First-principles data

When Ga-site Cr in cubic gallium arsenide (charge q = 0, 2S = 3, n_def = 1×10²⁰ cm⁻³) is calculated with HSE06 (partly with r²SCAN force constants) + T-matrix and Boltzmann transport (remark: the same calculation in r2SCAN missed its lab check; leaves out scattering by the defect's spin or reorientation; rough, as its electronic state depends on the k-points; rough, as an atom is too loosely held to be harmonic), the avg. phonon-defect relaxation rate 1/τ_def (f = 0.5 THz) is 120 ns⁻¹, the avg. phonon-defect relaxation rate 1/τ_def (f = 1 THz) is 73 ns⁻¹, the avg. phonon-defect relaxation rate 1/τ_def (f = 1.5 THz) is 42 ns⁻¹, the avg. phonon-defect relaxation rate 1/τ_def (f = 2 THz) is 44 ns⁻¹, the avg. phonon-defect relaxation rate 1/τ_def (f = 3 THz) is 44 ns⁻¹ and the avg. phonon-defect relaxation rate 1/τ_def (f = 4 THz) is 7.6 ns⁻¹. When Si-site Rh in zinc-blende Ge₀.₅Si₀.₅ (ordered approximant, 1×10²⁶ neutral defects/m³, unpaired electrons per defect: 1) is calculated with HSE06 (partly with r²SCAN force constants) + T-matrix and Boltzmann transport (remark: the same calculation in r2SCAN missed its lab check; leaves out scattering by the defect's spin or reorientation; rough, as its electronic state depends on the k-points; the real, disordered material conducts heat much less well), the avg. phonon-defect relaxation rate 1/τ_def (f = 0.5 THz) is 0.77 ns⁻¹, the avg. phonon-defect relaxation rate 1/τ_def (f = 1 THz) is 90 ns⁻¹, the avg. phonon-defect relaxation rate 1/τ_def (f = 1.5 THz) is 110 ns⁻¹, the avg. phonon-defect relaxation rate 1/τ_def (f = 2 THz) is 100 ns⁻¹, the avg. phonon-defect relaxation rate 1/τ_def (f = 3 THz) is 90 ns⁻¹ and the avg. phonon-defect relaxation rate 1/τ_def (f = 4 THz) is 88 ns⁻¹. When As in an interstitial position in bromellite (beryllium oxide) (+3 charge state, 1 × 10²⁰ defects per cm³, excluding phonon scattering by free carriers) is calculated with r²SCAN + T-matrix and Boltzmann transport (remark: this method missed its lab check on dopants that give free carriers; the defect's scattering is probably a little low), the avg. phonon-defect relaxation rate 1/τ_def (f = 3 THz) is 17 ns⁻¹, the avg. phonon-defect relaxation rate 1/τ_def (f = 4 THz) is 290 ns⁻¹, the avg. phonon-defect relaxation rate 1/τ_def (f = 6 THz) is 190 ns⁻¹, the avg. phonon-defect relaxation rate 1/τ_def (f = 8 THz) is 260 ns⁻¹, the avg. phonon-defect relaxation rate 1/τ_def (f = 12 THz) is 270 ns⁻¹ and the avg. phonon-defect relaxation rate 1/τ_def (f = 16 THz) is 310 ns⁻¹. We ran PBEsol (partly with r²SCAN force constants) + T-matrix and Boltzmann transport on Fe in an interstitial position in wurtzite gallium nitride (q = +1, S = 3/2, without phonon–carrier scattering, n_def = 1×10²⁰ cm⁻³) (remark: the same calculation in r2SCAN missed its lab check on dopants that give free carriers; the defect's scattering is probably a little low; leaves out scattering by the defect's spin or reorientation) and found that its avg. phonon-defect relaxation rate 1/τ_def (f = 1 THz) is 0.27 ns⁻¹, its avg. phonon-defect relaxation rate 1/τ_def (f = 1.5 THz) is 1.7 ns⁻¹, its avg. phonon-defect relaxation rate 1/τ_def (f = 2 THz) is 7.3 ns⁻¹, its avg. phonon-defect relaxation rate 1/τ_def (f = 3 THz) is 150 ns⁻¹, its avg. phonon-defect relaxation rate 1/τ_def (f = 4 THz) is 110 ns⁻¹ and its avg. phonon-defect relaxation rate 1/τ_def (f = 6 THz) is 93 ns⁻¹. We ran PBEsol (partly with r²SCAN force constants) + T-matrix and Boltzmann transport on interstitial Cu in C (Fd-3m) (charge -2, 1 unpaired electron, no free-carrier scattering, 1e20 defects/cm³) (remark: the same calculation in r2SCAN missed its lab check on dopants that give free carriers; leaves out scattering by the defect's spin or reorientation; from a small supercell, whose images affect the defect strongly) and found that its avg. phonon-defect relaxation rate 1/τ_def (f = 4 THz) is 5.5 ns⁻¹, its avg. phonon-defect relaxation rate 1/τ_def (f = 6 THz) is 42 ns⁻¹, its avg. phonon-defect relaxation rate 1/τ_def (f = 8 THz) is 410 ns⁻¹, its avg. phonon-defect relaxation rate 1/τ_def (f = 12 THz) is 140 ns⁻¹, its avg. phonon-defect relaxation rate 1/τ_def (f = 16 THz) is 200 ns⁻¹ and its avg. phonon-defect relaxation rate 1/τ_def (f = 24 THz) is 200 ns⁻¹. When Fe on Ga's site in β-Ga2O3 (C2/m) (octahedral Ga site, charge +1, 2 unpaired electrons, no free-carrier scattering, 1e20 defects/cm³) is calculated with PBEsol (partly with r²SCAN force constants) + T-matrix and Boltzmann transport (remark: the same calculation in r2SCAN missed its lab check on dopants that give free carriers; the defect's scattering is probably a little low; leaves out scattering by the defect's spin or reorientation; the change in the bonds probably reaches beyond the atoms calculated; sensitive to a small gap between the defect's levels), the avg. phonon-defect relaxation rate 1/τ_def (f = 1.5 THz) is 0.58 ns⁻¹, the avg. phonon-defect relaxation rate 1/τ_def (f = 2 THz) is 2.7 ns⁻¹, the avg. phonon-defect relaxation rate 1/τ_def (f = 3 THz) is 8.7 ns⁻¹, the avg. phonon-defect relaxation rate 1/τ_def (f = 4 THz) is 33 ns⁻¹ and the avg. phonon-defect relaxation rate 1/τ_def (f = 6 THz) is 50 ns⁻¹. When Zn-site B in indium gallium zinc oxide (R3m, No. 160) (ordered host, 1×10²⁰ defects per cm³ in charge state +1, excluding free-carrier scattering) is calculated with PBEsol (partly with r²SCAN force constants) + T-matrix and Boltzmann transport (remark: the same calculation in r2SCAN missed its lab check on dopants that give free carriers; the defect's scattering is probably a little low; the real, disordered material conducts heat much less well), the avg. phonon-defect relaxation rate 1/τ_def (f = 1 THz) is 0.64 ns⁻¹ and the avg. phonon-defect relaxation rate 1/τ_def (f = 1.5 THz) is 5.4 ns⁻¹. When Mg-site Pd in rock-salt magnesium oxide (charge q = 0, 2S = 2, n_def = 1×10²⁰ cm⁻³) is calculated with PBEsol (partly with r²SCAN force constants) + T-matrix and Boltzmann transport (remark: the same calculation in r2SCAN missed its lab check; leaves out scattering by the defect's spin or reorientation), the avg. phonon-defect relaxation rate 1/τ_def (f = 2 THz) is 1.6 ns⁻¹, the avg. phonon-defect relaxation rate 1/τ_def (f = 3 THz) is 14 ns⁻¹, the avg. phonon-defect relaxation rate 1/τ_def (f = 4 THz) is 130 ns⁻¹, the avg. phonon-defect relaxation rate 1/τ_def (f = 6 THz) is 100 ns⁻¹, the avg. phonon-defect relaxation rate 1/τ_def (f = 8 THz) is 48 ns⁻¹ and the avg. phonon-defect relaxation rate 1/τ_def (f = 12 THz) is 95 ns⁻¹. We ran r²SCAN + T-matrix and Boltzmann transport on W in an interstitial position in cubic boron arsenide (F4̄3m, No. 216) (with 1 × 10²⁰ cm⁻³ of charge-neutral defects) (remark: this method missed its lab check; rough, as a distortion around the defect is nearly unstable) and found that its avg. phonon-defect relaxation rate 1/τ_def (f = 1.5 THz) is 4.5 ns⁻¹, its avg. phonon-defect relaxation rate 1/τ_def (f = 2 THz) is 24 ns⁻¹, its avg. phonon-defect relaxation rate 1/τ_def (f = 3 THz) is 450 ns⁻¹, its avg. phonon-defect relaxation rate 1/τ_def (f = 4 THz) is 160 ns⁻¹, its avg. phonon-defect relaxation rate 1/τ_def (f = 6 THz) is 140 ns⁻¹ and its avg. phonon-defect relaxation rate 1/τ_def (f = 8 THz) is 150 ns⁻¹. When B in an interstitial position in rutile germanium dioxide (+3 charge state, 1 × 10²⁰ defects per cm³, excluding phonon scattering by free carriers) is calculated with PBEsol (partly with r²SCAN force constants) + T-matrix and Boltzmann transport (remark: the same calculation in r2SCAN missed its lab check on dopants that give free carriers; the defect's scattering is probably a little low), the avg. phonon-defect relaxation rate 1/τ_def (f = 1.5 THz) is 1.1 ns⁻¹, the avg. phonon-defect relaxation rate 1/τ_def (f = 2 THz) is 3.2 ns⁻¹, the avg. phonon-defect relaxation rate 1/τ_def (f = 3 THz) is 19 ns⁻¹, the avg. phonon-defect relaxation rate 1/τ_def (f = 4 THz) is 90 ns⁻¹, the avg. phonon-defect relaxation rate 1/τ_def (f = 6 THz) is 110 ns⁻¹ and the avg. phonon-defect relaxation rate 1/τ_def (f = 8 THz) is 110 ns⁻¹. We ran PBEsol (partly with r²SCAN force constants) + T-matrix and Boltzmann transport on B-site Fe in c-boron nitride (q = -2, S = 3/2, without phonon–carrier scattering, n_def = 1×10²⁰ cm⁻³) (remark: the same calculation in r2SCAN missed its lab check on dopants that give free carriers; the defect's scattering is probably a little low; leaves out scattering by the defect's spin or reorientation; from a small supercell, whose images affect the defect strongly) and found that its avg. phonon-defect relaxation rate 1/τ_def (f = 3 THz) is 0.70 ns⁻¹, its avg. phonon-defect relaxation rate 1/τ_def (f = 4 THz) is 3.5 ns⁻¹, its avg. phonon-defect relaxation rate 1/τ_def (f = 6 THz) is 380 ns⁻¹, its avg. phonon-defect relaxation rate 1/τ_def (f = 8 THz) is 100 ns⁻¹, its avg. phonon-defect relaxation rate 1/τ_def (f = 12 THz) is 92 ns⁻¹ and its avg. phonon-defect relaxation rate 1/τ_def (f = 16 THz) is 160 ns⁻¹. When C-site Cu in 3C-silicon carbide (net charge +2, 1 unpaired e⁻, 1E20 defects/cc, free-carrier scattering omitted) is calculated with HSE06 (partly with r²SCAN force constants) + T-matrix and Boltzmann transport (remark: the same calculation in r2SCAN missed its lab check on dopants that give free carriers; the defect's scattering is probably a little low; leaves out scattering by the defect's spin or reorientation; rough, as its electronic state depends on the k-points), the avg. phonon-defect relaxation rate 1/τ_def (f = 2 THz) is 8.7 ns⁻¹, the avg. phonon-defect relaxation rate 1/τ_def (f = 3 THz) is 51 ns⁻¹, the avg. phonon-defect relaxation rate 1/τ_def (f = 4 THz) is 130 ns⁻¹, the avg. phonon-defect relaxation rate 1/τ_def (f = 6 THz) is 190 ns⁻¹, the avg. phonon-defect relaxation rate 1/τ_def (f = 8 THz) is 170 ns⁻¹ and the avg. phonon-defect relaxation rate 1/τ_def (f = 12 THz) is 150 ns⁻¹. When substitutional Mn in c-silicon (q = +1, S = 2/2, without phonon–carrier scattering, n_def = 1×10²⁰ cm⁻³) is calculated with r²SCAN + T-matrix and Boltzmann transport (remark: this method missed its lab check on dopants that give free carriers; leaves out scattering by the defect's spin or reorientation), the avg. phonon-defect relaxation rate 1/τ_def (f = 1 THz) is 0.26 ns⁻¹, the avg. phonon-defect relaxation rate 1/τ_def (f = 1.5 THz) is 1.5 ns⁻¹, the avg. phonon-defect relaxation rate 1/τ_def (f = 2 THz) is 7.1 ns⁻¹, the avg. phonon-defect relaxation rate 1/τ_def (f = 3 THz) is 270 ns⁻¹, the avg. phonon-defect relaxation rate 1/τ_def (f = 4 THz) is 130 ns⁻¹ and the avg. phonon-defect relaxation rate 1/τ_def (f = 6 THz) is 120 ns⁻¹. When Ti in an interstitial position in c-boron phosphide (q = +1, S = 3/2, without phonon–carrier scattering, n_def = 1×10²⁰ cm⁻³) is calculated with r²SCAN + T-matrix and Boltzmann transport (remark: this method missed its lab check on dopants that give free carriers; leaves out scattering by the defect's spin or reorientation), the avg. phonon-defect relaxation rate 1/τ_def (f = 1.5 THz) is 0.13 ns⁻¹, the avg. phonon-defect relaxation rate 1/τ_def (f = 2 THz) is 0.41 ns⁻¹, the avg. phonon-defect relaxation rate 1/τ_def (f = 3 THz) is 2.3 ns⁻¹, the avg. phonon-defect relaxation rate 1/τ_def (f = 4 THz) is 8.3 ns⁻¹, the avg. phonon-defect relaxation rate 1/τ_def (f = 6 THz) is 68 ns⁻¹ and the avg. phonon-defect relaxation rate 1/τ_def (f = 8 THz) is 210 ns⁻¹. When Se-site P in zinc-blende ZnSe (F4̄3m, No. 216) (-1 charge state, 1 × 10²⁰ defects per cm³, excluding phonon scattering by free carriers) is calculated with HSE06 (partly with r²SCAN force constants) + T-matrix and Boltzmann transport (remark: the same calculation in r2SCAN missed its lab check on dopants that give free carriers; the defect's scattering is probably a little low), the avg. phonon-defect relaxation rate 1/τ_def (f = 0.5 THz) is 0.011 ns⁻¹, the avg. phonon-defect relaxation rate 1/τ_def (f = 1 THz) is 0.24 ns⁻¹, the avg. phonon-defect relaxation rate 1/τ_def (f = 1.5 THz) is 1.8 ns⁻¹, the avg. phonon-defect relaxation rate 1/τ_def (f = 2 THz) is 16 ns⁻¹ and the avg. phonon-defect relaxation rate 1/τ_def (f = 3 THz) is 49 ns⁻¹. We ran PBEsol (partly with r²SCAN force constants) + T-matrix and Boltzmann transport on Sb on Zn's site in ZnTe (F-43m) (charge +1, no free-carrier scattering, 1e20 defects/cm³) (remark: the same calculation in r2SCAN missed its lab check on dopants that give free carriers; the defect's scattering is probably a little low; from a small supercell, whose images affect the defect strongly) and found that its avg. phonon-defect relaxation rate 1/τ_def (f = 0.5 THz) is 1.3 ns⁻¹, its avg. phonon-defect relaxation rate 1/τ_def (f = 1 THz) is 170 ns⁻¹, its avg. phonon-defect relaxation rate 1/τ_def (f = 1.5 THz) is 53 ns⁻¹ and its avg. phonon-defect relaxation rate 1/τ_def (f = 2 THz) is 39 ns⁻¹.